Calculated properties

Compound	System	Method	Remark	Core-level Zr 3d5/2 binding-energy shift (relative to the substrate's own line) [eV]
hydroxylated monoclinic ZrO2(-111) surface (4.5 bridging OH/nm²)	Zr atom (in C7H10NZr; bonded to N and 6 C, and to 2 O of the surface) of the adsorbed product of the step O-Zr(C5H5)(NMe2)2* → O-Zr(C5H5)(NMeCH2)* + HNMe2 (earlier: ZrCp(NMe2)3 binds at O-H and loses NMe2 as HNMe2), 0.75 nm⁻² coverage	PBEsol ΔSCF on r²SCAN+rVV10 geometries	its lab check passed, but had no case like this; the product may have lower forms; less sure for a transition metal in a compound	-1.07